Calculated properties

We ran DFT (r2SCAN) on VTa13B4C12 (space group P-3m1) and found that its shear modulus G is 228 GPa and its Young modulus is 556 GPa.